{"compound": "Al on Si's site with added H near the interface of SiO2 on Si(001)", "system": "3.6 Å into the Si from interface 1", "method": "HISS", "remark": "one site in one model; not checked against measurements", "passivation reaction energy (negative if exothermic) exchanging atoms with H2 molecules (Fermi level at mid-gap of Si) [eV]": 0.07}
{"compound": "B on Si's site with added H near the interface of pseudomorphic Si0.75Ge0.25 on Si(001)", "system": "3.4 Å deep in Si0.75Ge0.25, measured from interface 1", "method": "HISS", "remark": "one site in one model; not checked against measurements", "passivation reaction energy (negative if exothermic) exchanging atoms with H2 molecules (Fermi level at mid-gap of Si0.75Ge0.25) [eV]": 0.56}
{"compound": "V_O–H complex near the SiO2/GaN(1-100) interface", "system": "0.7 Å into the a-SiO2 from interface 1", "method": "HSE06", "remark": "one site in one model; not checked against measurements", "passivation reaction energy (negative if exothermic) exchanging atoms with H2 molecules (Fermi level at mid-gap of GaN) [eV]": -0.84}
{"compound": "C on N's site with added H near the interface of Al2O3 on GaN(0001)", "system": "1.5 Å from the Al2O3/Ga-face GaN(0001) interface (interface 1), on the GaN side", "method": "HISS", "remark": "one site in one model; its depth differs with its charge; not checked against measurements", "passivation reaction energy (negative if exothermic) exchanging atoms with H2 molecules (Fermi level at mid-gap of GaN) [eV]": -0.72}